Task: estimate the r2SCAN+rVV10 result for GaMgBaLiSiN4 (No. 82).
Answer: heat of formation -1.1 eV per atom